## amorphous oxide of In and Zn in the atomic ratio 1:2, O atom (bonded to 2 In and 1 Zn at 2.04 to 2.09 Å), quenched structure 1, no defects
r²SCAN results
remark: such values missed their lab check; a learned potential made the glass
electric quadrupole coupling constant C_Q of the O-17 nucleus: 4.59 MHz
ηQ: 0.76

## pair of neutral In and Au atoms in vacuum, lowest-energy state found, ratio of the interatomic potential to the unscreened nuclear repulsion
scalar-relativistic r2SCAN results
remark: not checked against measurements
screening function at an interatomic distance of 1.5 Å: 0.000959
screening function at an interatomic distance of 1.6 Å: 0.000626
screening function at an interatomic distance of 1.8 Å: 0.000219
screening function at an interatomic distance of 2 Å: 1.45e-05
screening function at an interatomic distance of 2.2 Å: -8.63e-05
screening function at an interatomic distance of 2.4 Å: -0.000133

## RhSi (Pnma), r2SCAN structure, axes b < a < c
GGA-PBEsol results
ballistic-limit conductance per cross-sectional area, current crossing the (001) plane: 0.236 ×10¹⁵ S/m²
ballistic-limit conductance per cross-sectional area, current crossing the (100) plane: 0.119 ×10¹⁵ S/m²
ballistic-limit conductance per cross-sectional area, current crossing the (010) plane: 0.379 ×10¹⁵ S/m²
ballistic-limit conductance per cross-sectional area, current crossing the (110) plane: 0.334 ×10¹⁵ S/m²
ballistic-limit conductance per cross-sectional area, current crossing the (101) plane: 0.178 ×10¹⁵ S/m²
ballistic-limit conductance per cross-sectional area, current crossing the (011) plane: 0.360 ×10¹⁵ S/m²

## the reaction MoO2(NH3)Br* → MoO2(HBr)(NH2)* on Mo/N-terminated β-Mo2N(001)
harmonic transition-state theory on optB88-vdW//rev-vdW-DF2 results
remark: the same calculation in rev-vdW-DF2 missed its lab check on barriers; only an estimate, as no saddle converged
log10(k1/s⁻¹), forward step, T = 200 °C: -26.3
log10(k1/s⁻¹), forward step, T = 300 °C: -19.2
log10(k1/s⁻¹), forward step, T = 400 °C: -14.2
log10(k_rev/s⁻¹) at 300 °C: -8.1